PBE+D3(BJ) gives a free-standing 2D crystal of MoS3TeV in Pm (2 layers) a spin polarization ratio near the Fermi energy of -6.55 % and a largest local magnetic moment (spin contribution) of 0.412 μB.
PBE predicts that the neutral Si vacancy (next to 3 Mo, 2 Si and 4 Ti) in MoSi2Ti in Pmn2_1 (32-atom cell) has a DOS within ~0.4 eV of EF of 0.654 states/eV per atom.
PBE predicts that a substitutional Ga impurity at the Ge site in ordered TiSi0.75Ge0.25 in Fmmm (1 in 4) has a lattice parameter a of 7.367 Å, a cell parameter along the b axis of 7.651 Å, a unit-cell edge length c of 8.492 Å, a mean dopant-site bond length (CN = 12) of 2.764 Å and a ΔV/V (per-atom volumes) of -0.116 %.
PBEsol predicts that a substitutional Cd impurity at the In site in Al2GaInSb4 in P222 (25% Cd) has a DOS within ~0.4 eV of EF of 0.364 states/eV per atom.
r²SCAN gives the (010) surface of HfWO4 in Cmmm (13.9 Å film) a ⟨dNN⟩ of 1.995 Å, a separation of the film's two opposite outermost atomic planes of 13.03 Å and a shortest nearest-neighbor distance of 1.879 Å.
PBEsol gives the (100) face of N4NaScZn4 in P2/m (11.5 Å film) a calculated Eg (direct) of 0.796 eV.
PBE+D3(BJ) gives the neutral Se vacancy (site 2 of 7) in ordered WSe1.75Te0.25 in P3m1 (36-atom cell) a mean outward NN displacement Δr around the defect of -0.120 Å and a maximum atomic displacement in the host lattice of 0.138 Å.
PBEsol gives Al3CoCuNi in Amm2 an E_form of -0.5 eV/atom.
PET-OMat-S (machine-learned potential) predicts that the (111) face of cubic diamond (carbon) (12.4 Å film, hydrogen-capped) has a γ (relative to bulk and molecular H2) of -1.005 J/m2.
rev-vdW-DF2 gives Al3B3Ga2N8 in Pm a mean atomic volume of 9 Å³ per atom.
PET-MAD-S 1.6 (machine-learned potential) gives N6NbTa2V3 in P31m a mean atomic volume of 12 Å³ per atom.
r²SCAN gives a neutral Si interstitial in Si13C3 in Pm (32-atom cell) a DOS within ~0.4 eV of EF of 0.185 states/eV per atom.